First-principles data

| compound | space group | case | functional | remark | result |
|---|---|---|---|---|---|
| third intermediate in the aqueous cleavage of the Si-N bond of SiF3-NHSi(OH)3 (a cluster model of silicon nitride) by OH⁻ | - | 3 further explicit waters, etchant at 1 mol/L, associative path; at this point: adduct | B3LYP-D4/C-PCM | - | silicon–nitrogen separation along the bond to the leaving group 2.054 Å |
| amorphous In-Zn oxide (In:Zn = 1:2) | - | O atom (neighbours Zn at 1.97 Å (which has 4 O), Zn at 2.02 Å (4 O), In at 2.17 Å (4 O), In at 2.34 Å (6 O); 2.89 Å from the defect) at an O vacancy (charge +1; the missing O was bonded to 2 In and 2 Zn; nearest metals In at 2.0 Å, Zn at 2.3 Å, Zn at 2.5 Å, In at 2.7 Å and Zn at 3.2 Å) | r2SCAN | not checked against measurements; a learned potential made the glass; it may ionize in a larger cell; this form is never the stable one in HSE06 | ¹⁷O isotropic hyperfine coupling constant -63.4 MHz; smallest-magnitude principal value of the ¹⁷O hyperfine tensor -52.0 MHz; intermediate-magnitude principal component of the oxygen-17 hyperfine interaction -52.2 MHz; principal ¹⁷O hyperfine coupling constant of largest magnitude -86.0 MHz |
| Al2O3-covered, arsenic-terminated In0.5Ga0.5As(001) | - | model's 2 Al atoms bonded to six O in the amorphous Al2O3 in a stack | PBEsol on HSE06 geometries | atoms' shifts narrowly missed their lab check; one small model of the interface; the alloy is an ordered stand-in; the frozen core made Al's shifts 12% off in test molecules | average initial-state aluminum 2p core-level binding energy shift with respect to the mean line position within the amorphous Al2O3 -0.08 eV; minimum Al 2p binding energy shift without final-state screening, measured from the average line inside the amorphous Al2O3 -0.11 eV; highest initial-state Al 2p binding energy shift with respect to the average inside the a-Al2O3 -0.04 eV |
| Al3 Ni1 | Pnma | Cl-for-Al substitution, the 4c Al site | RPBE | not checked against measurements | ΔE_f relative to the most stable Cl site (Al-rich limit set by E_f = 0 for a native defect) 0.64 eV; ΔE_f relative to the most stable Cl site (Ni-rich limit set by E_f = 0 for a native defect) 0.00 eV; formation energy relative to the most stable Cl site, at the midpoint of the chemical potential range 0.00 eV |
| (101) face of alpha-cristobalite SiO2 with 2.4 O-bound trimethylsilyl groups and 2.4 OH groups per square nanometre | - | O atom (in C7H6O; bonded to C, and to Si of the surface) of reacted benzaldehyde (turned into C8H9O (with CH3 from the slab, on Si)), coverage 0.61 per nm² | HSE06 ΔSCF on r²SCAN+rVV10 geometries | not checked against measurements; one of several forms of this termination; other products may be lower | core-level O 1s binding-energy shift (relative to O bonded to C in gaseous benzaldehyde) -0.89 eV |
| Cu at the bcc Mo Σ5 (310)[001] symmetric tilt GB | - | one solute atom per 0.78 nm² | RPBE | the same calculation in r2SCAN missed its lab check | segregation energy at the most stable site, relative to a substitutional site in bulk Mo (negative = favorable segregation) -0.47 eV |
| clean Ru(0001) surface | - | bis(2,4-dimethylpentadienyl)ruthenium adsorbed on a full inhibitor layer of acetic acid (bound by AcOH → C2H3O2* + ½ H2; 7.6 per nm²), 1.57 nm² cell | r²SCAN+rVV10 | not checked against measurements | non-dissociative adsorption energy (negative if bound) -0.53 eV |
| argutite (GeO2) | - | Ga-for-Ge substitution, in the growth that favours it most, with chemical potentials relative to the elements of -3.57 eV for Ga and -3.25 eV for Ge | r²SCAN with HSE06 band edges | not checked against measurements | formation energy in the -1 charge state with the Fermi level at the valence band maximum 2.48 eV; defect formation energy E^f for a mid-gap Fermi level 0.60 eV |
| SiO2/Si0.75Ge0.25(001) stack with the Si0.75Ge0.25 coherently strained to silicon | - | O vacancy (charge 0; 0.2 Å into the Si0.75Ge0.25 from the interface; nearest its centre are Si at 1.4 Å, Si at 1.4 Å and O at 2.5 Å) in a stack | PBEsol on HSE06 geometries | atoms' shifts narrowly missed their lab check; one small model of the interface; the alloy is an ordered stand-in | defect-induced initial-state Si 2p binding-energy shift averaged over 2 atoms 3.7 Å from the defect center -0.06 eV; initial-state O 1s BE with the defect minus that without it, for one atom 3.8 Å from the defect center 0.05 eV; initial-state O 1s BE with the defect minus that without it, for one atom 3.9 Å from the defect center 0.00 eV; initial-state Si 2p BE with the defect minus that without it, for one atom 4.0 Å from the defect center 0.04 eV; initial-state Si 2p BE with the defect minus that without it, for one atom 4.1 Å from the defect center 0.06 eV |
| the reaction cyclo[C(CH2CH3)(SiH2)CHCHCHCH]* → cyclo[C(CH2CH3)(SiH)CHCHCHCH]* + H* on Si-terminated CoSi2(111) | - | - | optB88-vdW//rev-vdW-DF2 | the same calculation in rev-vdW-DF2 missed its lab check | forward activation barrier from the adsorbed reactant 0.05 eV |
| In-Ga-Zn oxide (amorphous, 4:2:3 metal atomic ratio) | - | O atom (bonded to 1 In, 1 Ga and 1 Zn; 3.68 Å from the defect) at interstitial H (charge -1; as a hydroxyl; nearest metals In at 2.3 Å, Zn at 2.5 Å, In at 2.6 Å, Zn at 2.8 Å and In at 2.9 Å) | r2SCAN | not checked against measurements; a learned potential made the glass; metals trap two of the electrons, and in HSE06 such forms are almost never as stable as charge +1; includes a lasting rearrangement of the glass; without the cell's charged background, about 0.2 eV higher per unit of positive charge; with the core hole its sign may differ | O 1s XPS binding energy shift (initial-state approximation) referenced to the mean of all O sites in the defect-free film 0.10 eV; initial-state contribution to the O 1s binding energy shift, referenced to the same atom with no defect present -0.16 eV |
| reaction Co(iPr-amd)2(g) + AlH3(N(CH3)3)(g) → CoAl(s) + 2 CH3CN(g) + 6 C2H4(g) + 3 HCN(g) + 13/2 H2(g) | - | iPr-amd: N,N'-diisopropylacetamidinate | rev-vdW-DF2 | this method missed its lab check, putting depositions too far uphill | reaction energy (electronic) 11.49 eV; reaction free energy at 200 °C with each gas at 1 bar -1.55 eV; reaction free energy at 300 °C with each gas at 1 bar -3.84 eV; reaction free energy at 400 °C with each gas at 1 bar -6.14 eV |
| fluorinated bixbyite In2O3(111), with 3.4 bridging F per nm², after replacing 1.7 O per nm² by 2 F each | - | 1.78 nm² cell | r²SCAN+rVV10 | - | vacuum-referenced valence-band maximum (VBM) of the slab -7.48 eV; E_CBM − E_vac of the slab -5.64 eV |
| gas-phase dissociative electron attachment e⁻ + Sb(iPr)Cl2 → Sb(iPr)Cl⁻ + Cl | - | - | CCSD(T)//ωB97X-D3(BJ) | not checked against measurements | thermochemical reaction threshold ΔE(0 K) 1.96 eV |
| amorphous InGaZnO4 | - | nearest metal to an H on metal at an O vacancy holding two H (charge +2) | LAK ΔSCF on r²SCAN geometries | not checked against measurements; a learned potential made the glass; without the cell's charged background, about 0.2 eV higher per unit of positive charge; some sites include a lasting rearrangement of the glass | Ga 2p ⟨ΔE_b⟩ over 6 Ga sites (zero at the mean Ga binding energy of the film without defects) 0.36 eV; lowest Ga 2p binding energy shift among 6 Ga sites with respect to the Ga average in the defect-free film 0.13 eV; Ga 2p BE shift vs. the defect-free film's Ga mean (highest of 6 sites occupied by Ga) 0.67 eV; Zn 2p ⟨ΔE_b⟩ over 5 Zn sites (zero at the mean Zn binding energy of the film without defects) 0.57 eV; lowest Zn 2p binding energy shift among 5 Zn sites with respect to the Zn average in the defect-free film 0.16 eV; Zn 2p BE shift vs. the defect-free film's Zn mean (highest of 5 sites occupied by Zn) 1.32 eV |
| clean NiAl(110) | - | N atom (bonded to 3 C, and to Al of the surface) of intact adsorbed NMe3, coverage 1.08 per nm² | r²SCAN ΔSCF on r²SCAN+rVV10 geometries | not checked against measurements | initial-state part of the N 1s shift (relative to N bonded to 3 C in gaseous NMe3, after adding the adsorbate-free surface's work function) 2.95 eV |